{"formula": "C₁₃H₁₄Cl₂CoN₂", "sg": "Imm2", "xc": "r²SCAN+rVV10", "bulk over shear modulus": 1.79, "longitudinal sound speed [km/s]": 4.03, "transverse sound speed [km/s]": 2.28, "mean sound speed [km/s]": 2.53, "Debye temperature [K]": 353, "minimum lattice thermal conductivity [W/(m K)]": 1.0}
{"formula": "Rb₇Au₃O₂", "sg": "I4/mmm", "xc": "HSE06", "computed least direct gap [eV]": 1.27, "computed band gap with spin-orbit coupling [eV]": 1.14, "computed least direct gap with spin-orbit coupling [eV]": 1.23}
{"formula": "Hf2NbMn3", "sg": "Amm2", "xc": "r2SCAN", "sizes of spin moments (with spin-orbit coupling, Nb) [μB]": 0.19}
{"formula": "Hf₂TiTaN", "sg": "P4/mmm", "xc": "r2SCAN", "absorption of a small sphere in water (400 to 700 nm) [μm²/μm³]": 15, "absorption of a small sphere in water (700 to 1350 nm) [μm²/μm³]": 5.0}
{"formula": "Ti₃RuO₈", "sg": "Immm", "xc": "r2SCAN", "states at the Fermi level per eV per atom of its element (Ti 3d)": 0.031, "states at the Fermi level per eV per atom of its element (Ru 4d)": 0.36, "states at the Fermi level per eV per atom of its element (O 2p)": 0.016}
{"formula": "Ni2CuZn", "sg": "Cm", "xc": "r2SCAN", "interband ε2 (0.5 eV)": 70, "interband ε2 (0.75 eV)": 40, "interband ε2 (1 eV)": 31, "interband ε2 (1.25 eV)": 27, "interband ε2 (1.5 eV)": 24, "interband ε2 (2 eV)": 18}
{"formula": "LuSc(BO3)2", "sg": "R-3", "xc": "r2SCAN", "r2SCAN gap without the coupling [eV]": 5.03}
{"formula": "BaSrSn₆", "sg": "R-3m", "xc": "r2SCAN", "colour CIELAB (L*)": 85, "colour CIELAB (a*)": 0.00, "colour CIELAB (b*)": -1, "colour CIELAB (C*)": 1}
{"formula": "VCoPd", "sg": "C2/m", "xc": "r2SCAN", "shear modulus [GPa]": 76.5, "Young's modulus [GPa]": 204, "Poisson ratio": 0.33, "density [g/cm³]": 9.28, "hydrostatic bulk modulus [GPa]": 203, "universal anisotropy index": 0.86}
{"formula": "MgRhSi3", "sg": "Imm2", "xc": "r2SCAN", "nearest neighbours (Rh–Si) [Å]": 2.37, "nearest neighbours (Mg–Rh) [Å]": 2.89}
{"formula": "SrAgCuSe₂", "sg": "C2/m", "xc": "r2SCAN", "distance to the next valence band [eV]": 0.02}
{"formula": "Mn2SnTe4", "sg": "Pnma", "xc": "r²SCAN+rVV10", "band centre from the Fermi level (filled shells, Te 5s) [eV]": -11.46, "electrons per atom (filled shells, Te 5p)": 4.6, "band centre from the Fermi level (filled shells, Te 5p) [eV]": -2.92}
{"formula": "Nb₆Mo₅Pd", "sg": "Immm", "xc": "r2SCAN", "plasma frequency [eV]": 4.38, "rms Fermi velocity [×10⁵ m/s]": 4.93, "resistivity times mean free path [×10⁻¹⁶ Ω m²]": 13.8, "lowest plasma frequency [eV]": 4.07, "highest plasma frequency [eV]": 4.87, "resistivity times mean free path along best axis [×10⁻¹⁶ Ω m²]": 11.8}
{"formula": "Rb₈Au₅Cl", "sg": "I-4", "xc": "r2SCAN", "resistivity times mean free path along worst axis [×10⁻¹⁶ Ω m²]": 106}
{"formula": "C₁₃H₁₂Cl₂N₂OZn", "sg": "P-1", "xc": "r²SCAN+rVV10", "electrons per atom (filled shells, N 2p)": 3.6, "band centre from the valence band top (filled shells, N 2p) [eV]": -4.71, "electrons per atom (filled shells, H 1s)": 0.7, "band centre from the valence band top (filled shells, H 1s) [eV]": -5.51, "electrons per atom (filled shells, Zn 3d)": 10, "band centre from the valence band top (filled shells, Zn 3d) [eV]": -5.13}
{"formula": "Nb₂Ga₃Al₄", "sg": "C2/m", "xc": "r2SCAN", "states at the Fermi level per eV per atom of its element (Nb 4d)": 0.81, "states at the Fermi level per eV per atom of its element (Ga 4s)": 0.037, "states at the Fermi level per eV per atom of its element (Ga 4p)": 0.10, "states at the Fermi level per eV per atom of its element (Al 3p)": 0.20}
{"formula": "Sr₂InAlTe₅", "sg": "Cmc2₁", "xc": "r²SCAN+rVV10 shifted to the HSE06 gap", "refractive index at long wavelengths": 2.87, "electronic permittivity": 8.23, "refractive index at 589 nm": 3.19, "birefringence at long wavelengths": 0.178, "birefringence at 589 nm": 0.502, "onset of direct absorption at 1 per μm [eV]": 1.57}
{"formula": "Au2PtIn", "sg": "I-4m2", "xc": "r2SCAN", "electrons per atom (filled shells, Au 5d)": 9.7, "band centre from the Fermi level (filled shells, Au 5d) [eV]": -4.89, "electrons per atom (filled shells, Pt 5d)": 9.2, "band centre from the Fermi level (filled shells, Pt 5d) [eV]": -2.99, "electrons per atom (filled shells, In 5s)": 1.2, "band centre from the Fermi level (filled shells, In 5s) [eV]": -6.63}
{"formula": "SnPO₃F", "sg": "P2₁/c", "xc": "r²SCAN+rVV10", "elastic constant (C11) [GPa]": 75.8, "elastic constant (C12) [GPa]": 16.3, "elastic constant (C13) [GPa]": 21.9, "elastic constant (C22) [GPa]": 41.6, "elastic constant (C23) [GPa]": 12.5, "elastic constant (C33) [GPa]": 40.4}
{"formula": "NiV₂Se₄S₂", "sg": "C2/m", "xc": "r²SCAN+rVV10", "interband ε2 (3 eV)": 13, "interband ε2 (5 eV)": 8.5}
{"formula": "TaNbNiRh", "sg": "P4mm", "xc": "r2SCAN", "states at the Fermi level [per eV per atom]": 0.52}
{"formula": "Nb4C2AsP", "sg": "P-6m2", "xc": "r2SCAN", "colour CIELAB (L*)": 77, "colour CIELAB (a*)": 1, "colour CIELAB (b*)": 5, "colour CIELAB (C*)": 5}
{"formula": "MnF6", "sg": "P-1", "xc": "r²SCAN+U+rVV10", "effective density of valence states at 300 K [per cm³]": 1.8e+20, "distance to the next valence band of its spin [eV]": 0.14, "distance to the valence top of the other spin [eV]": 0.49}
{"formula": "VCoB2", "sg": "Pnma", "xc": "r2SCAN", "reflectance (450 nm) [%]": 48, "reflectance (550 nm) [%]": 53, "reflectance (633 nm) [%]": 56, "reflectance (650 nm) [%]": 56}
{"formula": "RbNp₂S₆", "sg": "Immm", "xc": "r²SCAN+rVV10", "net moment [μB per atom]": 0.00}
{"formula": "LuAgTe₂", "sg": "P-42₁m", "xc": "r²SCAN+rVV10", "mean Bader basin volume (Ag) [Å³]": 22.4, "mean Bader basin volume (Lu) [Å³]": 15.7, "mean Bader basin volume (Te) [Å³]": 37.1}
{"formula": "GeSiS₃", "sg": "P2₁/c", "xc": "r²SCAN+rVV10 shifted to the HSE06 gap", "refractive index at long wavelengths": 2.48, "electronic permittivity": 6.15, "refractive index at 589 nm": 2.63, "birefringence at long wavelengths": 0.151, "birefringence at 589 nm": 0.208, "Abbe number": 13}
{"formula": "Cs₂MnH₆", "sg": "P6₃mc", "xc": "r2SCAN", "effective density of valence states at 300 K [per cm³]": 1e+21, "distance to the next valence band of its spin [eV]": 0.00, "distance to the valence top of the other spin [eV]": 0.09}
{"formula": "La₂MgAg₄Zn₃", "sg": "P-4m2", "xc": "r2SCAN", "field gradient Vzz (La) [×10²¹ V/m²]": 3.69, "field gradient's asymmetry (La)": 0.03, "quadrupole coupling size (La) [MHz]": 18.4, "highest NQR line (La) [MHz]": 3.94, "field gradient Vzz (Mg) [×10²¹ V/m²]": -0.76, "field gradient's asymmetry (Mg)": 0.00}
{"formula": "HfNiGa₂", "sg": "Cmcm", "xc": "r2SCAN", "field gradient Vzz (Hf) [×10²¹ V/m²]": -7.84, "field gradient's asymmetry (Hf)": 0.08, "quadrupole coupling size (Hf) [MHz]": 639, "highest NQR line (Hf) [MHz]": 137, "field gradient Vzz (Ni) [×10²¹ V/m²]": 3.15, "field gradient's asymmetry (Ni)": 0.58}
{"formula": "RbAgMnCl₆", "sg": "C2", "xc": "r²SCAN+U+rVV10", "volume [Å³ per atom]": 29.2}
{"formula": "Sc₂Zn₆Si₃", "sg": "P-62m", "xc": "r2SCAN", "shear modulus [GPa]": 54.1, "Young's modulus [GPa]": 137, "Poisson ratio": 0.26, "density [g/cm³]": 5.29, "hydrostatic bulk modulus [GPa]": 96.8, "universal anisotropy index": 0.05}